Calculated properties

With ωB97M-V/SMD//B3LYP-D4 with 12 explicit outer waters plus a DLPNO-CCSD(T) correction found without them, we obtain for the aqueous equilibrium [Hf(C2H3O2)(OH)5]²⁻ + C2H4O2 ⇌ [Hf(C2H3O2)2(OH)4]²⁻ + H2O (ligand, in any protonation state: acetate) (remark: not checked against measurements, and ωB97M-V/SMD's mean absolute error on binding constants is 2.5 log units) a logarithmic equilibrium constant log K at 25 °C of 4.7.